We ran PBEsol ΔSCF on r²SCAN+rVV10 geometries on a surface Hf atom (bonded to 6 O, and to F of the adsorbate; 2.0 Å below the adsorbate-free surface's top heavy atom; one of 2 alike) beside intact adsorbed MoF6 on hydroxylated monoclinic HfO2(-111) slab carrying 2.3 terminal OH groups, 2.3 bridging OH groups and 2.3 H2O molecules per square nanometer of surface (surface coverage 0.76 nm⁻²) (remark: its lab check passed, but had no case like this; its calibration, in a metal, may not carry over; a bond of the surface opens; less sure for a transition metal in a compound) and found that its Hf 4f7/2 core-level binding energy (CLBE, from the surface's pre-adsorption vacuum level, aligned to one measured peak) is 20.76 eV.